DFT (LDA) gives Al₃AgTi₂ (Cmmm, no. 65) a D(E) averaged from about 0.2 eV below to about 0.2 eV above EF of 0.532 states/eV per atom.

DFT (LDA) predicts that BaPdZn2 (R-3m) (+3.6% biaxial strain in the (0001) plane) has a D(E) averaged from about 0.2 eV below to about 0.2 eV above EF of 0.555 states/eV per atom, an avg. Fermi velocity vF of 5.246 10⁵ m/s, an E_strained − E_unstrained of 27.54 meV/atom and an avg. in-plane stress (+ = tension) of 5.242 GPa.

hybrid DFT (HSE06) predicts that Ti₅Sc (P-62m, no. 189) (at the lattice parameters of ScZr₅) has a D(E) averaged from about 0.2 eV below to about 0.2 eV above EF of 0.628 states/eV per atom.

DFT-PBEsol predicts that γ-FeSi₂ (+1.2% biaxial strain parallel to (001)) has a D(E) averaged from about 0.2 eV below to about 0.2 eV above EF of 0.860 states/eV per atom, an avg. Fermi velocity vF of 4.084 10⁵ m/s, an E_strained − E_unstrained of 1.116 meV/atom and an avg. in-plane stress (+ = tension) of 1.525 GPa.

hybrid DFT (HSE06) predicts that Ga₃CuNi₂ (P-3m1, no. 164) (at the lattice parameters of Ni₂CuAl₃) has a D(E) averaged from about 0.2 eV below to about 0.2 eV above EF of 0.209 states/eV per atom.

DFT-PBEsol gives InNiVBr6 (P312) (remark: not the ground state) a D(E) averaged from about 0.2 eV below to about 0.2 eV above EF of 0.715 states/eV per atom, a spin polarization ratio near the Fermi energy of 63.54 %, a Hill shear modulus of 11.13 GPa, a Hill Young's modulus EH of 27.52 GPa, a c11 of 50.15 GPa and a c12 of 19.10 GPa.

DFT (LDA) predicts that IrFe₃Sc₂ (R-3m, no. 166) has a D(E) averaged from about 0.2 eV below to about 0.2 eV above EF of 0.970 states/eV per atom, a spin polarization ratio near the Fermi energy of -7.96 % and a maximum local spin moment of 1.649 μB.

DFT-PBEsol gives RuCuBi2O6 (R3) (at 4 GPa) (remark: not the ground state; doubtful) a D(E) averaged from about 0.2 eV below to about 0.2 eV above EF of 0.497 states/eV per atom.

LAK predicts that Rh₃Ta (P6₃/mmc, no. 194) has a D(E) averaged from about 0.2 eV below to about 0.2 eV above EF of 0.643 states/eV per atom.

SG4 predicts that GaHfSc₂ (P4/mmm, no. 123) has a D(E) averaged from about 0.2 eV below to about 0.2 eV above EF of 0.922 states/eV per atom, an avg. Fermi velocity vF of 2.802 10⁵ m/s, an intraband plasma frequency ωp (isotropic average) of 3.759 eV, a basal-plane Drude plasma energy ħω_p of 4.121 eV, a Drude plasma energy ħω_p along the c axis of 2.901 eV and a ρ0λ averaged over transport directions of 12.81 10⁻¹⁶ Ω m².

DFT (LDA) predicts that PtNiSi4 (R-3m) has a D(E) averaged from about 0.2 eV below to about 0.2 eV above EF of 0.310 states/eV per atom.

hybrid DFT (HSE06) predicts that ReTiSi (P-62m, no. 189) has a D(E) averaged from about 0.2 eV below to about 0.2 eV above EF of 0.181 states/eV per atom.

PBEsol+SOC gives InRh₂Li (Fm-3m, no. 225) a D(E) averaged from about 0.2 eV below to about 0.2 eV above EF of 0.839 states/eV per atom and an avg. Fermi velocity vF of 4.488 10⁵ m/s.

hybrid DFT (HSE06) predicts that CdZr₄SiC₂ (P-6m2, no. 187) (at the lattice parameters of Zr₄InSiC₂) has a D(E) averaged from about 0.2 eV below to about 0.2 eV above EF of 0.303 states/eV per atom.

OFR2 predicts that AuLaBaO₄ (I4mm, no. 107) has a D(E) averaged from about 0.2 eV below to about 0.2 eV above EF of 0.396 states/eV per atom.

WC gives Pt3Ge2 (P-3m1) (remark: doubtful: the cells may differ in a second way, such as a distortion that only some of them made, so their differences needn't come from the stated change) a D(E) averaged from about 0.2 eV below to about 0.2 eV above EF of 0.404 states/eV per atom.

HISS gives Nb3Ru (Fm-3m) (at 10 GPa) a D(E) averaged from about 0.2 eV below to about 0.2 eV above EF of 0.450 states/eV per atom and an avg. Fermi velocity vF of 6.436 10⁵ m/s.

rVV10 gives anti-CdI2-type Ti₂O (P-3m1, no. 164) (under +1.5% shear between [11-20] and [1-100]) a D(E) averaged from about 0.2 eV below to about 0.2 eV above EF of 0.360 states/eV per atom, an avg. Fermi velocity vF of 3.791 10⁵ m/s, an E_strained − E_unstrained of 1.021 meV/atom and a σ_shear of 1.738 GPa.

rev-vdW-DF2 gives Ru₃CN₂ (Amm2, no. 38) (at the lattice parameters of Ta₃CN₂) a D(E) averaged from about 0.2 eV below to about 0.2 eV above EF of 0.765 states/eV per atom.

DFT (r2SCAN) predicts that HfZrSi2As2 (P4mm) (remark: doubtful) has a D(E) averaged from about 0.2 eV below to about 0.2 eV above EF of 0.309 states/eV per atom.

DFT-PBEsol predicts that ScIrSn (F-43m) has a D(E) averaged from about 0.2 eV below to about 0.2 eV above EF of 1.145 states/eV per atom, an avg. Fermi velocity vF of 3.215 10⁵ m/s, a Hill shear modulus of 37.97 GPa, a Hill Young's modulus EH of 103.7 GPa, a c11 of 191.1 GPa and a c12 of 96.21 GPa.

DFT-PBEsol gives AlCuRu (P4/nmm, no. 129) (at the lattice parameters of FeCuAl) a D(E) averaged from about 0.2 eV below to about 0.2 eV above EF of 0.730 states/eV per atom.

r2SCAN+rVV10 predicts that Al₃Rh₂Ir (Cmmm, no. 65) has a D(E) averaged from about 0.2 eV below to about 0.2 eV above EF of 0.280 states/eV per atom.

optB88-vdW gives cubic Pt₃Zr a D(E) averaged from about 0.2 eV below to about 0.2 eV above EF of 0.194 states/eV per atom and an avg. Fermi velocity vF of 3.467 10⁵ m/s.

hybrid DFT (HSE06) gives InTi₃N (Pmmm, no. 47) (at the lattice parameters of Zr₃InN) a D(E) averaged from about 0.2 eV below to about 0.2 eV above EF of 0.537 states/eV per atom.

r2SCAN+rVV10+SOC gives ordered Ta₀.₂₅Nb₀.₇₅ (P4/nmm, no. 129) a D(E) averaged from about 0.2 eV below to about 0.2 eV above EF of 1.384 states/eV per atom.

MS1 predicts that Fe₂MnSi₃ (Cmmm, no. 65) has a D(E) averaged from about 0.2 eV below to about 0.2 eV above EF of 0.409 states/eV per atom, a spin polarization ratio near the Fermi energy of -37.59 % and a maximum local spin moment of 2.046 μB.

optB88-vdW predicts that W₂ZrS₂Se₄ (P-3m1, no. 164) has a D(E) averaged from about 0.2 eV below to about 0.2 eV above EF of 0.371 states/eV per atom, a Hill shear modulus of 27.36 GPa, a Hill Young's modulus EH of 66.86 GPa, a c11 of 126.5 GPa, a c12 of 20.24 GPa and a c13 of 16.46 GPa.

DFT-PBEsol gives Co₂Sr₂OSe₂F₂ (I4/mmm, no. 139) (P = 12 GPa) (remark: doubtful) a D(E) averaged from about 0.2 eV below to about 0.2 eV above EF of 0.537 states/eV per atom.

DFT (LDA) predicts that ZnCaGe (P4/nmm, no. 129) (at the lattice parameters of CaZnSn) has a D(E) averaged from about 0.2 eV below to about 0.2 eV above EF of 0.236 states/eV per atom.

DFT (r2SCAN) predicts that Zn₂NiCu (P4/mmm, no. 123) has a D(E) averaged from about 0.2 eV below to about 0.2 eV above EF of 0.411 states/eV per atom, an avg. Fermi velocity vF of 6.721 10⁵ m/s, an intraband plasma frequency ωp (isotropic average) of 7.464 eV, a basal-plane Drude plasma energy ħω_p of 7.237 eV, a Drude plasma energy ħω_p along the c axis of 7.899 eV and a ρ0λ averaged over transport directions of 7.092 10⁻¹⁶ Ω m².

rVV10 gives Sn₃SSe₃Te₂ (P3m1, no. 156) a D(E) averaged from about 0.2 eV below to about 0.2 eV above EF of 0.369 states/eV per atom, a Hill shear modulus of 10.90 GPa, a Hill Young's modulus EH of 28.99 GPa, a c11 of 60.69 GPa, a c12 of 26.05 GPa and a c13 of 20.40 GPa.